DFT results

According to SevenNet-0 (machine-learned potential), MoFeNi2P2 (Amm2, no. 38) has an E_f of -0.56 eV atom⁻¹.
At the rSCAN level, In2GaAlO6 (P-6m2, no. 187) (ε_biax = -2% in the (11-20) plane) (remark: doubtful) shows a reciprocal of the direction-averaged inverse hole effective mass of 1.819 m0.
At the SevenNet-l3i5 (machine-learned potential) level, ScAl3B2N6 (P3m1) shows a mean atomic volume of 9.7 Å^3/atom.
According to DFT (PBEsol), TiPtNi2Si4 (Pm, no. 6) (lattice fixed to that of ZrPtNi2Si4) has an average distance from each atom to its closest neighbor of 2.364 angstrom and an average Ti-site bond length (13 nearest neighbors) of 2.907 angstrom.
As measured, SiC (F-43m) has a hole mass of 0.45 m_e (3C). According to MS2, 3C-silicon carbide has a reciprocal of the direction-averaged inverse hole effective mass of 0.500 m0.
According to DFT (PBE), NiCuAl3 (P3m1, no. 156) (+2.4% shear, axes [1-100] and [0001]) has an electronic density of states near the Fermi level (within about 0.2 eV) of 0.202 states/eV per atom, an elastic strain energy of 2.055 meV per atom and a shear component of the stress tensor of 1.953 GPa.
At the LAK level, SiSn (I-4m2) shows an E_f of 0.70 eV atom⁻¹.
According to DFT (PBEsol), NiZn5O6 (P3m1, no. 156) (ε_biax = -1% in the (0001) plane) has an ε_zz (z normal to the (0001) plane) of 1.190 %.
According to PBE+U, Sr2MnIn2O6 (I4/mmm) has a net magnetization of 0.00 μB/atom.
As measured, unstrained AlP (F-43m) has a band gap of 2.42 eV (298 K). At the GW (G0W0 from LDA) level, 2H-aluminum phosphide (+2.25% shear, axes [11-20] and [0001]) shows a calculated energy band gap of 2.74 eV.
At the PET-MAD-S 1.6 (machine-learned potential) level, VW2CN2 (Cm, no. 8) (ε_biax = -3% in the (010) plane) shows a mean atomic volume of 9.4 Å^3/atom.
According to SCAN, TaSTe (R3m, no. 160) has a calculated energy band gap of 0.00 eV.
At the RPBE level, BaSnTi2O6 (Amm2) (remark: doubtful: it relaxed to a cell whose proportions differ from the given one's by over 8%) shows a calculated energy band gap of 2.39 eV.
According to PET-OMAD-S (machine-learned potential), HfTaSiGe (Pmmm, no. 47) has a mean atomic volume of 16.8 Å^3/atom.
According to DFT (PBEsol), ZrTi3Si3Ge (Pm, no. 6) has a lattice constant a of 5.078 angstrom, a unit-cell parameter b of 3.684 angstrom, a lattice parameter c of 6.639 angstrom, a density of 5.237 g/cm^3, an average distance from each atom to its closest neighbor of 2.523 angstrom and a cell angle beta (conventional cell) of 90.61 °.
According to RPBE, magnesium germanium nitride (P3m1, no. 156) has a mean atomic volume of 12.9 Å^3/atom.